Mg4SnSb (space group P4/mmm)
functional: DFT (r2SCAN)
antimony 5p occupation number per atom: 4.9
normalized first moment of the occupied Sb 5p projected density of states about E_F: -4.14 eV

Au4BiSb (space group F-43m, No. 216)
functional: DFT (r2SCAN)
antimony 5s occupation number per atom: 2.0
normalized first moment of the occupied Sb 5s projected density of states about E_F: -8.86 eV
antimony 5p occupation number per atom: 3.2
normalized first moment of the occupied Sb 5p projected density of states about E_F: -3.27 eV

CsAcZnSe3 (space group Cmcm)
functional: r2SCAN+rVV10
cesium 5p occupation number per atom: 6.0
Cs 5p-band center vs. VBM (occupied states): -7.54 eV
zinc 3d occupation number per atom: 10
Zn 3d-band center vs. VBM (occupied states): -6.06 eV
actinium 6d occupation number per atom: 1.9
actinium 5f occupation number per atom: 0.5

NaPb2IrO6 (space group R3)
functional: DFT (r2SCAN)
oxygen 2p occupation number per atom: 4.9
normalized first moment of the occupied O 2p projected density of states about E_F: -3.66 eV

Sc3Pd2 (space group P4/mmm)
functional: DFT (r2SCAN)
scandium 3d occupation number per atom: 1.8
normalized first moment of the occupied Sc 3d projected density of states about E_F: -1.84 eV
palladium 4d occupation number per atom: 9.3
normalized first moment of the occupied Pd 4d projected density of states about E_F: -3.70 eV

ScMgAuGa (space group F-43m, No. 216)
functional: DFT (r2SCAN)
scandium 3d occupation number per atom: 2.1
normalized first moment of the occupied Sc 3d projected density of states about E_F: -2.34 eV
gold 5d occupation number per atom: 9.6
normalized first moment of the occupied Au 5d projected density of states about E_F: -5.27 eV
gallium 4s occupation number per atom: 1.5
normalized first moment of the occupied Ga 4s projected density of states about E_F: -6.63 eV

RbNiSbF6 (space group P3, No. 143)
functional: r2SCAN+U
antimony 5p occupation number per atom: 1.1
Sb 5p-band center vs. VBM (occupied states): -4.47 eV
fluorine 2p occupation number per atom: 5.7
F 2p-band center vs. VBM (occupied states): -3.58 eV

Rb6U2Mo4O21 (space group P-1, No. 2)
functional: DFT (r2SCAN)
rubidium 4p occupation number per atom: 6.0
Rb 4p-band center vs. VBM (occupied states): -8.70 eV
uranium 6d occupation number per atom: 1.7
U 6d-band center vs. VBM (occupied states): -3.23 eV
uranium 5f occupation number per atom: 2.6
U 5f-band center vs. VBM (occupied states): -1.70 eV

Sc5PS4 (space group Immm, No. 71)
functional: DFT (r2SCAN)
scandium 3d occupation number per atom: 1.9
normalized first moment of the occupied Sc 3d projected density of states about E_F: -3.64 eV
phosphorus 3p occupation number per atom: 4.1
normalized first moment of the occupied P 3p projected density of states about E_F: -3.68 eV
sulfur 3p occupation number per atom: 4.8
normalized first moment of the occupied S 3p projected density of states about E_F: -5.58 eV

Er(ClO4)3·H2O (space group P-1, No. 2)
functional: DFT (r2SCAN)
erbium 5d occupation number per atom: 1.2
Er 5d-band center vs. VBM (occupied states): -5.09 eV
hydrogen 1s occupation number per atom: 0.3
H 1s-band center vs. VBM (occupied states): -6.77 eV
chlorine 3p occupation number per atom: 1.4
Cl 3p-band center vs. VBM (occupied states): -7.35 eV

Ba2Pt6SnB (space group R-3m, No. 166)
functional: DFT (r2SCAN)
barium 5p occupation number per atom: 6.0
normalized first moment of the occupied Ba 5p projected density of states about E_F: -13.14 eV
platinum 5d occupation number per atom: 9.1
normalized first moment of the occupied Pt 5d projected density of states about E_F: -3.10 eV
tin 5s occupation number per atom: 1.4
normalized first moment of the occupied Sn 5s projected density of states about E_F: -8.31 eV

C6H12CaMnO12 (space group C2/c)
functional: r2SCAN+U+rVV10
manganese 3d occupation number per atom: 5.2
Mn 3d-band center vs. VBM (occupied states): -1.98 eV
hydrogen 1s occupation number per atom: 0.4
H 1s-band center vs. VBM (occupied states): -7.17 eV
carbon 2p occupation number per atom: 2.2
C 2p-band center vs. VBM (occupied states): -6.54 eV

KHoW2O8 (space group C2/c, No. 15)
functional: DFT (r2SCAN)
oxygen 2p occupation number per atom: 4.8
O 2p-band center vs. VBM (occupied states): -2.03 eV

La12Fe2In3 (space group I4/mmm, No. 139)
functional: DFT (r2SCAN)
lanthanum 5d occupation number per atom: 2.2
normalized first moment of the occupied La 5d projected density of states about E_F: -1.24 eV
lanthanum 4f occupation number per atom: 0.1
normalized first moment of the occupied La 4f projected density of states about E_F: -0.90 eV
iron 3d occupation number per atom: 6.7
normalized first moment of the occupied Fe 3d projected density of states about E_F: -2.53 eV

K3Zn2NiF9 (space group P-3m1, No. 164)
functional: r2SCAN+U
fluorine 2p occupation number per atom: 5.8
F 2p-band center vs. VBM (occupied states): -2.96 eV

LiTl3Np2Te6 (space group C2/m, No. 12)
functional: r2SCAN+rVV10
thallium 6s occupation number per atom: 1.9
Tl 6s-band center vs. VBM (occupied states): -4.51 eV
thallium 6p occupation number per atom: 1.1
neptunium 6d occupation number per atom: 2.4
neptunium 5f occupation number per atom: 4.0
Np 5f-band center vs. VBM (occupied states): -1.04 eV

C2H6N6O2 (space group Cc)
functional: r2SCAN+rVV10
nitrogen 2p occupation number per atom: 3.3
N 2p-band center vs. VBM (occupied states): -5.28 eV

Na2NpSe3 (space group C2/m)
functional: r2SCAN+rVV10
neptunium 6d occupation number per atom: 2.3
neptunium 5f occupation number per atom: 3.9
Np 5f-band center vs. VBM (occupied states): -0.68 eV
selenium 4p occupation number per atom: 4.7
Se 4p-band center vs. VBM (occupied states): -1.59 eV

C3H3MnNaO6 (space group P213, No. 198)
functional: r2SCAN+U+rVV10
oxygen 2p occupation number per atom: 4.8
O 2p-band center vs. VBM (occupied states): -4.23 eV

Nb3NiAl2N (space group Fd-3m)
functional: DFT (r2SCAN)
niobium 4d occupation number per atom: 4.0
normalized first moment of the occupied Nb 4d projected density of states about E_F: -2.70 eV
nickel 3d occupation number per atom: 8.9
normalized first moment of the occupied Ni 3d projected density of states about E_F: -2.26 eV
aluminum 3p occupation number per atom: 2.4
normalized first moment of the occupied Al 3p projected density of states about E_F: -3.37 eV

Y2Ni9Ga (space group Cmmm, No. 65)
functional: DFT (r2SCAN)
gallium 4p occupation number per atom: 2.6
normalized first moment of the occupied Ga 4p projected density of states about E_F: -3.66 eV

Bi2SbSe4 (space group C2/m, No. 12)
functional: r2SCAN+rVV10
bismuth 6s occupation number per atom: 2.0
normalized first moment of the occupied Bi 6s projected density of states about E_F: -11.41 eV
bismuth 6p occupation number per atom: 2.4
antimony 5s occupation number per atom: 1.9
normalized first moment of the occupied Sb 5s projected density of states about E_F: -9.07 eV
antimony 5p occupation number per atom: 2.6

Hf2CoCu (space group Fm-3m, No. 225)
functional: DFT (r2SCAN)
hafnium 5d occupation number per atom: 3.2
normalized first moment of the occupied Hf 5d projected density of states about E_F: -2.48 eV
cobalt 3d occupation number per atom: 7.7
normalized first moment of the occupied Co 3d projected density of states about E_F: -2.56 eV
copper 3d occupation number per atom: 9.6
normalized first moment of the occupied Cu 3d projected density of states about E_F: -3.69 eV

NpAm2O6 (space group P-3m1, No. 164)
functional: r2SCAN+U
americium 5f occupation number per atom: 6.0
normalized first moment of the occupied Am 5f projected density of states about E_F: -1.39 eV
oxygen 2p occupation number per atom: 4.7
normalized first moment of the occupied O 2p projected density of states about E_F: -3.46 eV